zinc-blende BAs, In at the B position, electrically neutral, 1x10^20 defects/cc by PBEsol (partly with r²SCAN force constants) + T-matrix and Boltzmann transport (remark: the same calculation in r2SCAN missed its lab check; from a small supercell, whose images affect the defect strongly) -> mean phonon-defect scattering rate from the force-constant change alone (1.5 THz) 0.24 ns⁻¹, mean phonon-defect scattering rate from the force-constant change alone (2 THz) 0.87 ns⁻¹, mean phonon-defect scattering rate from the force-constant change alone (3 THz) 9.8 ns⁻¹, mean phonon-defect scattering rate from the force-constant change alone (4 THz) 120 ns⁻¹, mean phonon-defect scattering rate from the force-constant change alone (6 THz) 53 ns⁻¹, mean phonon-defect scattering rate from the force-constant change alone (8 THz) 34 ns⁻¹
wurtzite AlN (#186), Li interstitial, defect charge +1, concentration 1e20 cm⁻³, carrier-phonon scattering not included by HSE06 (partly with r²SCAN force constants) + T-matrix and Boltzmann transport (remark: the same calculation in r2SCAN missed its lab check on dopants that give free carriers; the defect's scattering is probably a little low) -> mean phonon-defect scattering rate from the force-constant change alone (2 THz) 0.095 ns⁻¹, mean phonon-defect scattering rate from the force-constant change alone (3 THz) 0.50 ns⁻¹, mean phonon-defect scattering rate from the force-constant change alone (4 THz) 1.6 ns⁻¹, mean phonon-defect scattering rate from the force-constant change alone (6 THz) 10 ns⁻¹, mean phonon-defect scattering rate from the force-constant change alone (8 THz) 62 ns⁻¹, mean phonon-defect scattering rate from the force-constant change alone (12 THz) 60 ns⁻¹
diamond cubic Si (Fd-3m), Cu on Si's site, charge -1, no free-carrier scattering, 1e20 defects/cm³ by r²SCAN + T-matrix and Boltzmann transport (remark: this method missed its lab check on dopants that give free carriers; rough, as its electronic state depends on the k-points; sensitive to a small gap between the defect's levels) -> mean phonon-defect scattering rate from the force-constant change alone (1 THz) 1.3 ns⁻¹, mean phonon-defect scattering rate from the force-constant change alone (1.5 THz) 10 ns⁻¹, mean phonon-defect scattering rate from the force-constant change alone (2 THz) 70 ns⁻¹, mean phonon-defect scattering rate from the force-constant change alone (3 THz) 240 ns⁻¹, mean phonon-defect scattering rate from the force-constant change alone (4 THz) 140 ns⁻¹, mean phonon-defect scattering rate from the force-constant change alone (6 THz) 95 ns⁻¹
ZnInGaO₄ (#160), Si at the In position, ordered structure, +1 charge state, defect concentration 1×10²⁰ cm⁻³, electron-phonon scattering neglected by HSE06 (partly with r²SCAN force constants) + T-matrix and Boltzmann transport (remark: the same calculation in r2SCAN missed its lab check on dopants that give free carriers; the defect's scattering is probably a little low; the real, disordered material conducts heat much less well) -> mean phonon-defect scattering rate from the force-constant change alone (0.5 THz) 0.0051 ns⁻¹, mean phonon-defect scattering rate from the force-constant change alone (1 THz) 0.085 ns⁻¹, mean phonon-defect scattering rate from the force-constant change alone (1.5 THz) 0.49 ns⁻¹, mean phonon-defect scattering rate from the force-constant change alone (2 THz) 1.6 ns⁻¹, mean phonon-defect scattering rate from the force-constant change alone (3 THz) 49 ns⁻¹, mean phonon-defect scattering rate from the force-constant change alone (4 THz) 60 ns⁻¹
beta-Ga₂O₃ (#12), Cl at the O position, +1 charged defects at 1 × 10²⁶ m⁻³, on the 3-coordinated O site linking two Ga-centered octahedra, ignoring scattering by free electrons and holes by r²SCAN + T-matrix and Boltzmann transport (remark: this method missed its lab check on dopants that give free carriers; the defect's scattering is probably a little low) -> mean phonon-defect scattering rate from the force-constant change alone (1.5 THz) 0.85 ns⁻¹, mean phonon-defect scattering rate from the force-constant change alone (2 THz) 4.1 ns⁻¹, mean phonon-defect scattering rate from the force-constant change alone (3 THz) 33 ns⁻¹, mean phonon-defect scattering rate from the force-constant change alone (4 THz) 55 ns⁻¹, mean phonon-defect scattering rate from the force-constant change alone (6 THz) 65 ns⁻¹
cubic diamond (C), Pd on a lattice site, charge state -1, 3 unpaired electrons, free-carrier scattering neglected, defect concentration 1 × 10²⁰ cm⁻³ by HSE06 (partly with r²SCAN force constants) + T-matrix and Boltzmann transport (remark: the same calculation in r2SCAN missed its lab check on dopants that give free carriers; leaves out scattering by the defect's spin or reorientation; from a small supercell, whose images affect the defect strongly) -> mean phonon-defect scattering rate from the force-constant change alone (4 THz) 0.24 ns⁻¹, mean phonon-defect scattering rate from the force-constant change alone (6 THz) 1.3 ns⁻¹, mean phonon-defect scattering rate from the force-constant change alone (8 THz) 5.0 ns⁻¹, mean phonon-defect scattering rate from the force-constant change alone (12 THz) 140 ns⁻¹, mean phonon-defect scattering rate from the force-constant change alone (16 THz) 140 ns⁻¹, mean phonon-defect scattering rate from the force-constant change alone (24 THz) 110 ns⁻¹
zinc-blende GeSi, Se at the Ge position, modeled as ordered, spin-1/2 defects of charge +1 at 1 × 10²⁶ m⁻³, scattering by free carriers omitted by HSE06 (partly with r²SCAN force constants) + T-matrix and Boltzmann transport (remark: the same calculation in r2SCAN missed its lab check on dopants that give free carriers; leaves out scattering by the defect's spin or reorientation; from a small supercell, whose images affect the defect strongly; the real, disordered material conducts heat much less well) -> mean phonon-defect scattering rate from the force-constant change alone (0.5 THz) 0.089 ns⁻¹, mean phonon-defect scattering rate from the force-constant change alone (1 THz) 1.7 ns⁻¹, mean phonon-defect scattering rate from the force-constant change alone (1.5 THz) 13 ns⁻¹, mean phonon-defect scattering rate from the force-constant change alone (2 THz) 82 ns⁻¹, mean phonon-defect scattering rate from the force-constant change alone (3 THz) 68 ns⁻¹, mean phonon-defect scattering rate from the force-constant change alone (4 THz) 39 ns⁻¹
zinc-blende GaAs, Bi at the Ga position, electrically neutral, 1x10^20 defects/cc by HSE06 (partly with r²SCAN force constants) + T-matrix and Boltzmann transport (remark: the same calculation in r2SCAN missed its lab check; from a small supercell, whose images affect the defect strongly) -> mean phonon-defect scattering rate from the force-constant change alone (0.5 THz) 0.19 ns⁻¹, mean phonon-defect scattering rate from the force-constant change alone (1 THz) 5.2 ns⁻¹, mean phonon-defect scattering rate from the force-constant change alone (1.5 THz) 180 ns⁻¹, mean phonon-defect scattering rate from the force-constant change alone (2 THz) 89 ns⁻¹, mean phonon-defect scattering rate from the force-constant change alone (3 THz) 46 ns⁻¹, mean phonon-defect scattering rate from the force-constant change alone (4 THz) 4.7 ns⁻¹
zinc-blende AlAs (#216), Zr at the Al position, defect charge +1, concentration 1e20 cm⁻³, carrier-phonon scattering not included by HSE06 (partly with r²SCAN force constants) + T-matrix and Boltzmann transport (remark: the same calculation in r2SCAN missed its lab check on dopants that give free carriers; the defect's scattering is probably a little low) -> mean phonon-defect scattering rate from the force-constant change alone (0.5 THz) 0.045 ns⁻¹, mean phonon-defect scattering rate from the force-constant change alone (1 THz) 0.84 ns⁻¹, mean phonon-defect scattering rate from the force-constant change alone (1.5 THz) 5.8 ns⁻¹, mean phonon-defect scattering rate from the force-constant change alone (2 THz) 35 ns⁻¹, mean phonon-defect scattering rate from the force-constant change alone (3 THz) 71 ns⁻¹, mean phonon-defect scattering rate from the force-constant change alone (4 THz) 46 ns⁻¹
3C-SiC (#216), Zr at the Si position, electrically neutral, 1x10^20 defects/cc by r²SCAN + T-matrix and Boltzmann transport (remark: this method missed its lab check) -> mean phonon-defect scattering rate from the force-constant change alone (2 THz) 0.25 ns⁻¹, mean phonon-defect scattering rate from the force-constant change alone (3 THz) 1.4 ns⁻¹, mean phonon-defect scattering rate from the force-constant change alone (4 THz) 5.7 ns⁻¹, mean phonon-defect scattering rate from the force-constant change alone (6 THz) 74 ns⁻¹, mean phonon-defect scattering rate from the force-constant change alone (8 THz) 150 ns⁻¹, mean phonon-defect scattering rate from the force-constant change alone (12 THz) 32 ns⁻¹
wurtzite GaN (P63mc), F on N's site, neutral, F relaxed off the site, like an interstitial beside a vacancy, 1e20 defects/cm³ by PBEsol (partly with r²SCAN force constants) + T-matrix and Boltzmann transport (remark: the same calculation in r2SCAN missed its lab check) -> mean phonon-defect scattering rate from the force-constant change alone (1 THz) 0.62 ns⁻¹, mean phonon-defect scattering rate from the force-constant change alone (1.5 THz) 6.1 ns⁻¹, mean phonon-defect scattering rate from the force-constant change alone (2 THz) 120 ns⁻¹, mean phonon-defect scattering rate from the force-constant change alone (3 THz) 83 ns⁻¹, mean phonon-defect scattering rate from the force-constant change alone (4 THz) 51 ns⁻¹, mean phonon-defect scattering rate from the force-constant change alone (6 THz) 67 ns⁻¹
corundum (Al₂O₃), In at the Al position, electrically neutral, 1x10^20 defects/cc by HSE06 (partly with r²SCAN force constants) + T-matrix and Boltzmann transport (remark: the same calculation in r2SCAN missed its lab check) -> mean phonon-defect scattering rate from the force-constant change alone (2 THz) 0.16 ns⁻¹, mean phonon-defect scattering rate from the force-constant change alone (3 THz) 0.90 ns⁻¹, mean phonon-defect scattering rate from the force-constant change alone (4 THz) 3.2 ns⁻¹, mean phonon-defect scattering rate from the force-constant change alone (6 THz) 29 ns⁻¹, mean phonon-defect scattering rate from the force-constant change alone (8 THz) 75 ns⁻¹, mean phonon-defect scattering rate from the force-constant change alone (12 THz) 96 ns⁻¹
MgO (#225), Y at the Mg position, defect charge +1, concentration 1e20 cm⁻³, carrier-phonon scattering not included by PBEsol (partly with r²SCAN force constants) + T-matrix and Boltzmann transport (remark: the same calculation in r2SCAN missed its lab check on dopants that give free carriers; the defect's scattering is probably a little low) -> mean phonon-defect scattering rate from the force-constant change alone (2 THz) 0.067 ns⁻¹, mean phonon-defect scattering rate from the force-constant change alone (3 THz) 0.56 ns⁻¹, mean phonon-defect scattering rate from the force-constant change alone (4 THz) 2.4 ns⁻¹, mean phonon-defect scattering rate from the force-constant change alone (6 THz) 16 ns⁻¹, mean phonon-defect scattering rate from the force-constant change alone (8 THz) 84 ns⁻¹, mean phonon-defect scattering rate from the force-constant change alone (12 THz) 190 ns⁻¹
zinc-blende BP (F-43m), C on B's site, neutral, 1 unpaired electron, 1e20 defects/cm³ by HSE06 (partly with r²SCAN force constants) + T-matrix and Boltzmann transport (remark: the same calculation in r2SCAN missed its lab check; leaves out scattering by the defect's spin or reorientation; from a small supercell, whose images affect the defect strongly) -> mean phonon-defect scattering rate from the force-constant change alone (1.5 THz) 0.0092 ns⁻¹, mean phonon-defect scattering rate from the force-constant change alone (2 THz) 0.029 ns⁻¹, mean phonon-defect scattering rate from the force-constant change alone (3 THz) 0.15 ns⁻¹, mean phonon-defect scattering rate from the force-constant change alone (4 THz) 0.47 ns⁻¹, mean phonon-defect scattering rate from the force-constant change alone (6 THz) 2.9 ns⁻¹, mean phonon-defect scattering rate from the force-constant change alone (8 THz) 7.7 ns⁻¹
BN (F-43m), interstitial P, charge +3, no free-carrier scattering, 1e20 defects/cm³ by r²SCAN + T-matrix and Boltzmann transport (remark: this method missed its lab check on dopants that give free carriers; the defect's scattering is probably a little low) -> mean phonon-defect scattering rate from the force-constant change alone (3 THz) 0.84 ns⁻¹, mean phonon-defect scattering rate from the force-constant change alone (4 THz) 3.0 ns⁻¹, mean phonon-defect scattering rate from the force-constant change alone (6 THz) 22 ns⁻¹, mean phonon-defect scattering rate from the force-constant change alone (8 THz) 130 ns⁻¹, mean phonon-defect scattering rate from the force-constant change alone (12 THz) 240 ns⁻¹, mean phonon-defect scattering rate from the force-constant change alone (16 THz) 150 ns⁻¹
monoclinic HfO₂, N at the O position, threefold-coordinated O site, -1 charge state, free-carrier scattering neglected, defect concentration 1×10²⁰ cm⁻³ by HSE06 (partly with r²SCAN force constants) + T-matrix and Boltzmann transport (remark: the same calculation in r2SCAN missed its lab check on dopants that give free carriers; the defect's scattering is probably a little low; the host's anharmonic force constants fit less well than usual) -> mean phonon-defect scattering rate from the force-constant change alone (1.5 THz) 0.20 ns⁻¹, mean phonon-defect scattering rate from the force-constant change alone (2 THz) 0.86 ns⁻¹, mean phonon-defect scattering rate from the force-constant change alone (3 THz) 12 ns⁻¹, mean phonon-defect scattering rate from the force-constant change alone (4 THz) 15 ns⁻¹, mean phonon-defect scattering rate from the force-constant change alone (6 THz) 15 ns⁻¹, mean phonon-defect scattering rate from the force-constant change alone (8 THz) 22 ns⁻¹
diamond-cubic Ge, Ca on a lattice site, q = -2, Ca relaxed off-site to a vacancy–interstitial-like geometry, no electron–phonon scattering, defect density 1e20 cm⁻³ by HSE06 (partly with r²SCAN force constants) + T-matrix and Boltzmann transport (remark: the same calculation in r2SCAN missed its lab check on dopants that give free carriers; from a small supercell, whose images affect the defect strongly) -> mean phonon-defect scattering rate from the force-constant change alone (0.5 THz) 0.23 ns⁻¹, mean phonon-defect scattering rate from the force-constant change alone (1 THz) 5.4 ns⁻¹, mean phonon-defect scattering rate from the force-constant change alone (1.5 THz) 110 ns⁻¹, mean phonon-defect scattering rate from the force-constant change alone (2 THz) 140 ns⁻¹, mean phonon-defect scattering rate from the force-constant change alone (3 THz) 110 ns⁻¹, mean phonon-defect scattering rate from the force-constant change alone (4 THz) 71 ns⁻¹
rutile GeO2 (P42/mnm), S on O's site, neutral, 1e20 defects/cm³ by r²SCAN + T-matrix and Boltzmann transport (remark: this method missed its lab check) -> mean phonon-defect scattering rate from the force-constant change alone (1.5 THz) 0.74 ns⁻¹, mean phonon-defect scattering rate from the force-constant change alone (2 THz) 2.5 ns⁻¹, mean phonon-defect scattering rate from the force-constant change alone (3 THz) 27 ns⁻¹, mean phonon-defect scattering rate from the force-constant change alone (4 THz) 72 ns⁻¹, mean phonon-defect scattering rate from the force-constant change alone (6 THz) 77 ns⁻¹, mean phonon-defect scattering rate from the force-constant change alone (8 THz) 66 ns⁻¹
rutile SnO2 (P42/mnm), Nb on Sn's site, charge +1, no free-carrier scattering, 1e20 defects/cm³ by HSE06 (partly with r²SCAN force constants) + T-matrix and Boltzmann transport (remark: the same calculation in r2SCAN missed its lab check on dopants that give free carriers; the defect's scattering is probably a little low; the change in the bonds probably reaches beyond the atoms calculated) -> mean phonon-defect scattering rate from the force-constant change alone (1.5 THz) 0.38 ns⁻¹, mean phonon-defect scattering rate from the force-constant change alone (2 THz) 3.5 ns⁻¹, mean phonon-defect scattering rate from the force-constant change alone (3 THz) 40 ns⁻¹, mean phonon-defect scattering rate from the force-constant change alone (4 THz) 37 ns⁻¹, mean phonon-defect scattering rate from the force-constant change alone (6 THz) 22 ns⁻¹, mean phonon-defect scattering rate from the force-constant change alone (8 THz) 59 ns⁻¹